Calculated properties

| Crystal | Case | Theory | Remark | Result |
|---|---|---|---|---|
| aqueous reaction HF + H16GeO2Si9 (SMILES O[Si]1(O)[SiH]2[SiH2][SiH]3[SiH2][SiH]([SiH2]2)[SiH2][GeH]1[SiH2]3) → H17FGeO2Si9 (SMILES O[Si](O)(F)[SiH]1[SiH2][SiH]2[SiH2][GeH2][SiH2][SiH]([SiH2]2)[SiH2]1) | undissociated species, c = 1 mol/L, pure H2O as implicit solvent only | PBE0-D3(BJ)/SMD//B3LYP-D4 | checked against only a few measurements; the continuum hydrates HF too weakly | reaction Gibbs energy Δ_rG at 25 °C -77.3 kJ/mol |
| the aqueous reaction H2O + Si(OH)2(OSiH3)(CH2CH2CF3) → SiH3(OH) + Si(OH)3(CH2CH2CF3) | undissociated molecules at 1 mol/L in pure water, no explicit solvent | DLPNO-CCSD(T)/CBS//B3LYP-D4 plus ωB97M-V/SMD solvation | checked against only a few measurements | reaction Gibbs energy Δ_rG at 25 °C 9.7 kJ/mol |
| aqueous reaction HOOCCOOH + Ge(OH)3(OGe(OH)3) → Ge(OH)3(OC(O)(C(O)(OH))) + Ge(OH)4 | undissociated species, c = 1 mol/L, pure H2O as implicit solvent only | PBE0-D3(BJ)/SMD//B3LYP-D4 | checked against only a few measurements | reaction Gibbs energy Δ_rG at 25 °C 5.3 kJ/mol |
| solution-phase reaction HOCl + GeH₂(OH)(SiH₃) → HCl + GeH₂(OH)(OSiH₃) (solvent: water) | undissociated species, c = 1 mol/L, pure H2O as implicit solvent only | ωB97M-V/C-PCM//B3LYP-D4 | checked against only a few measurements | reaction Gibbs energy Δ_rG at 25 °C -367.1 kJ/mol |
| solution-phase reaction SiH₂(CH₃)₂ + HF → SiHF(CH₃)₂ + H₂ (solvent: water) | undissociated species, c = 1 mol/L, pure H2O as implicit solvent only | ωB97M-V/C-PCM//B3LYP-D4 | checked against only a few measurements | reaction Gibbs energy Δ_rG at 25 °C -117.6 kJ/mol |
| the aqueous reaction Si(CH3)2(OSiH3)(C(CH3)3) + H3PO4 → Si(CH3)2(C(CH3)3)(OP(O)(OH)2) + SiH3(OH) | undissociated molecules at 1 mol/L in pure water, no explicit solvent | ωB97M-V/C-PCM//B3LYP-D4 | checked against only a few measurements | reaction Gibbs energy Δ_rG at 25 °C 4.2 kJ/mol |
| the aqueous reaction Si(CH3)2(OSiH3)(C(CH3)3) + H2O → Si(OH)(CH3)2(C(CH3)3) + SiH3(OH) | undissociated molecules at 1 mol/L in pure water, no explicit solvent | PBE0-D3(BJ)/SMD//B3LYP-D4 | checked against only a few measurements | reaction Gibbs energy Δ_rG at 25 °C 9.0 kJ/mol |
| the aqueous reaction HF + Ge(OH)(OGeOH) → GeF(OH) + Ge(OH)2 | undissociated molecules at 1 mol/L in pure water, no explicit solvent | DLPNO-CCSD(T)/CBS//B3LYP-D4 plus ωB97M-V/SMD solvation | checked against only a few measurements; the continuum hydrates HF too weakly | reaction Gibbs energy Δ_rG at 25 °C -31.9 kJ/mol |
| aqueous-phase reaction of H₃PO₄ with Si(OH)₂(CF₃)(OSiH₃) to form Si(OH)₂(CF₃)(OP(O)(OH)₂) and SiH₃(OH) | undissociated species, c = 1 mol/L, pure H2O as implicit solvent only | DLPNO-CCSD(T)/CBS//B3LYP-D4 plus ωB97M-V/SMD solvation | checked against only a few measurements | reaction Gibbs energy Δ_rG at 25 °C 20.6 kJ/mol |
| solution-phase reaction H₂O + GeF(OH)(GeH₃)₂ → GeH₄ + GeF(OH)₂(GeH₃) (solvent: water) | undissociated species, c = 1 mol/L, pure H2O as implicit solvent only | ωB97M-V/SMD//B3LYP-D4 | checked against only a few measurements | reaction Gibbs energy Δ_rG at 25 °C -24.2 kJ/mol; electronic reaction energy ΔE -6.3 kJ/mol |
| the aqueous reaction HOCl + SiH(GeH3)3 → HCl + SiH(GeH3)2(OGeH3) | undissociated molecules at 1 mol/L in pure water, no explicit solvent | LC-ωPBE-D3(BJ)/SMD//B3LYP-D4 | checked against only a few measurements | reaction Gibbs energy Δ_rG at 25 °C -321.0 kJ/mol |
| solution-phase reaction H₂O + Si(OH)₃(PH₂) → Si(OH)₄ + PH₃ (solvent: water) | undissociated species, c = 1 mol/L, pure H2O as implicit solvent only | LC-ωPBE-D3(BJ)/SMD//B3LYP-D4 | checked against only a few measurements | reaction Gibbs energy Δ_rG at 25 °C -88.5 kJ/mol |
| solution-phase reaction HCl + Cd(OH)(SH)(H₂O)₂ → H₂S + CdCl(OH)(H₂O)₂ (solvent: water) | undissociated species, c = 1 mol/L, pure H2O as implicit solvent only | r2SCAN-D4/SMD//B3LYP-D4 | checked against only a few measurements | reaction Gibbs energy Δ_rG at 25 °C -43.5 kJ/mol |
| solution-phase reaction NH₂OH + GeH₃(GeH₃) → GeH₂(GeH₃)(ONH₂) + H₂ (solvent: water) | undissociated species, c = 1 mol/L, pure H2O as implicit solvent only | DLPNO-CCSD(T)/CBS//B3LYP-D4 plus ωB97M-V/SMD solvation | checked against only a few measurements | reaction Gibbs energy Δ_rG at 25 °C 12.0 kJ/mol |
| solution-phase reaction HOCl + SiH₂(OH)(GeH₃) → HCl + SiH₂(OH)(OGeH₃) (solvent: water) | undissociated species, c = 1 mol/L, pure H2O as implicit solvent only | DLPNO-CCSD(T)/CBS//B3LYP-D4 plus ωB97M-V/SMD solvation | checked against only a few measurements | reaction Gibbs energy Δ_rG at 25 °C -377.7 kJ/mol |
| solution-phase reaction Br₂ + AlCl₂(NH₂)(H₂O) → NH₂Br + AlBrCl₂(H₂O) (solvent: water) | undissociated species, c = 1 mol/L, pure H2O as implicit solvent only | ωB97M-V/C-PCM//B3LYP-D4 | checked against only a few measurements | reaction Gibbs energy Δ_rG at 25 °C 62.5 kJ/mol |
| the aqueous reaction NH2OH + Si(GeH3)4 → Si(GeH3)3(ONH2) + GeH4 | undissociated molecules at 1 mol/L in pure water, no explicit solvent | DLPNO-CCSD(T)/CBS//B3LYP-D4 plus ωB97M-V/SMD solvation | checked against only a few measurements | reaction Gibbs energy Δ_rG at 25 °C -28.7 kJ/mol |
| aqueous reaction H3PO4 + Sc(OH)2(OScF2(H2O))(H2O) → ScF2(OP(O)(OH)2)(H2O) + Sc(OH)3(H2O) | undissociated species, c = 1 mol/L, pure H2O as implicit solvent only | r2SCAN-D4/SMD//B3LYP-D4 | checked against only a few measurements | reaction Gibbs energy Δ_rG at 25 °C -7.9 kJ/mol |
| the aqueous reaction S(O)2(OH)(OOH) + GeH(GeH3)3 → H2SO4 + GeH(GeH3)2(OGeH3) | undissociated molecules at 1 mol/L in pure water, no explicit solvent | ωB97M-V/C-PCM//B3LYP-D4 | checked against only a few measurements | reaction Gibbs energy Δ_rG at 25 °C -349.6 kJ/mol |
| solution-phase reaction H₂O + Ge(OH)(OGeH₃)₃ → GeH₃(OH) + Ge(OH)₂(OGeH₃)₂ (solvent: water) | undissociated species, c = 1 mol/L, pure H2O as implicit solvent only | PBE0-D3(BJ)/SMD//B3LYP-D4 | checked against only a few measurements | reaction Gibbs energy Δ_rG at 25 °C -1.8 kJ/mol |
| aqueous-phase reaction between H₂O and SiF₃(OGa(OH)₂(H₂O)) producing SiF₃(OH) and Ga(OH)₃(H₂O) | undissociated species, c = 1 mol/L, pure H2O as implicit solvent only | PBE0-D3(BJ)/SMD//B3LYP-D4 | checked against only a few measurements | reaction Gibbs energy Δ_rG at 25 °C 21.2 kJ/mol |
| solution-phase reaction HCl + Ge(OH)(SiH₃)₃ → H₂O + GeCl(SiH₃)₃ (solvent: water) | undissociated species, c = 1 mol/L, pure H2O as implicit solvent only | LC-ωPBE-D3(BJ)/SMD//B3LYP-D4 | checked against only a few measurements | reaction Gibbs energy Δ_rG at 25 °C -60.7 kJ/mol |
| solution-phase reaction HF + Ge(GeH₃)₂(OGeH₃)₂ → GeF(GeH₃)(OGeH₃)₂ + GeH₄ (solvent: water) | undissociated species, c = 1 mol/L, pure H2O as implicit solvent only | PBE0-D3(BJ)/SMD//B3LYP-D4 | checked against only a few measurements; the continuum hydrates HF too weakly | reaction Gibbs energy Δ_rG at 25 °C -42.8 kJ/mol |
| the aqueous reaction Cl2 + Si(OH)2(SiH3)2 → SiCl(OH)2(SiH3) + SiH3Cl | undissociated molecules at 1 mol/L in pure water, no explicit solvent | LC-ωPBE-D3(BJ)/SMD//B3LYP-D4 | checked against only a few measurements | reaction Gibbs energy Δ_rG at 25 °C -391.1 kJ/mol |